With SCAN, we obtain for GeTe3 [P21/m] (remark: doubtful: it includes the strain energy of another functional's geometry) a ΔHf of 0.0 eV atom⁻¹.